Simulation summary

[DFT (PBEsol)] Ca3Pd7Ag2 [C2/m], neutral Ca vacancy (16-fold site), 36-atom cell (remark: doubtful: it relaxed to a cell whose proportions differ from the given one's by over 8%): density of electronic states g(E) within roughly 0.4 eV on either side of the Fermi level = 0.491 states/eV per atom
[rev-vdW-DF2] Pd2 S1 Se2 Te1(100) surface [P21, #4], 18.3 Å thin film: density of electronic states g(E) within roughly 0.2 eV on either side of the Fermi level = 0.381 states/eV per atom
[PET-OMat-S+D3(BJ) (machine-learned potential)] Ba2BiTaO6 [C2/m], Sr substituting for Ba, 1 in 8: ΔE_sub = 0.0 eV
[hybrid DFT (HSE06)] Mg15 Y1 [P-6m2, #187], point defect Cu_Mg (site 1 of 5), 1 out of 45: density of electronic states g(E) within roughly 0.4 eV on either side of the Fermi level = 0.388 states/eV per atom
[optPBE-vdW] Be1 Cu2 Se4 Si1 [Amm2, #38]: density of electronic states g(E) within roughly 0.4 eV on either side of the Fermi level = 0.242 states/eV per atom
[HSEsol] InGaAl3Sb5 [Imm2], (010) surface, 8.8 Å film: electron affinity = 3.9 eV
[HISS] Mo2 N3(010) surface [Cm, #8], 8.5 Å thin film: valence band maximum below the vacuum level = 4.6 eV
[DFT (r2SCAN)] Mg2PbSnS4 [P2/m], neutral Sn interstitial, 32-atom cell: calculated largest gap near EF = 0.347 eV, calculated HOMO-LUMO gap = 0.347 eV
[LAK] KPbIrH6 [P3m1]: calculated largest gap near EF = 2.324 eV, calculated HOMO-LUMO gap = 2.324 eV
[DFT (PBEsol)] B1 Fe3(010) surface [Pnma, #62], 16.3 Å thin film: mean distance to the closest neighbouring atom = 2.040 angstrom, height difference between the highest and lowest nuclei in the film = 15.46 angstrom, shortest interatomic distance d_min = 2.014 angstrom
[DFT (r2SCAN)] Al2 As2 In4 P3 Sb1 [R3, #146]: mean atomic volume = 26 Å3/atom
[BEEF-vdW] Ir3 Mg2 Zr1(010) surface [Cmmm, #65], 13.4 Å thin film: WF = 4.6 eV